At the r²SCAN+rVV10 level, the band of the O-H stretch of OH bonded to Si (2 modes per cell) at the reacting site before the step O-SiMe3* + [AlMe2(OiPr)]2 → O-Al2Me3(OiPr)2* + SiMe4 (earlier: SiMe3(NMe2) binds at O-H and loses NMe2 as HNMe2) on hydroxylated (101) face of α-cristobalite SiO<sub>2</sub> with 4.9 OH nm⁻² present as single silanols (lateral cell size 1.6 nm²) (remark: not checked against measurements) shows a surface-normal component of the infrared intensity per cell of 37 km/mol.